compound, space group, case, functional, remark, defect formation energy with E_F halfway between the VBM and CBM [eV]
LiMg₂RuH₇, P6₃/mmc, "H vacancy defect, Wyckoff position 2c (1/3, 2/3, 0.25), in equilibrium with the host's decomposition products", r2SCAN with HSE06 band edges, further charges may be stable, -0.22
Ag₂CdSnSe₂S₂, Fmm2, "S vacancy defect, in the growth limit that most favours this defect", r2SCAN+rVV10 with HSE06 band edges, further charges may be stable, 1.68
Ag2SiSe3, P21/c, "Ag vacancy, site 4e at 0.27 0.54 0.76, in the growth that favours it most", r2SCAN with HSE06 band edges, -, -0.03
NaSi, C2/c, "Na vacancy defect, at (0.13, 0.09, 0.46), Wyckoff 8f, defect E_form minimized over allowed chemical potentials", r2SCAN with HSE06 band edges, -, 0.91